Calculated properties

optB88-vdW//rev-vdW-DF2 gives the reaction MoH2Cp2* + O* → MoH2(Cp)* + cyclo[CH(O)CHCHCHCH]* on Mo(110) precovered with 6.8 O per nm² (1.75 nm² cell) (remark: the same calculation in rev-vdW-DF2 missed its lab check on clean surfaces' barriers; the saddle has no imaginary mode on a rigid slab; the barrier may be too low, as DFT didn't follow the whole path; DFT didn't follow the whole path) an ETS − EIS, with the reactants adsorbed separately as the initial state of 1.40 eV.
rev-vdW-DF2 predicts that the surface reaction CH₃C(O)NC* + O* ⟶ CH₂C(O)NC* + OH* on the Ru(101̄5) slab (remark: this method missed its lab check; the barrier may be too low, as DFT didn't follow the whole path) has an ETS − EIS, with the reactants adsorbed separately as the initial state of 1.43 eV.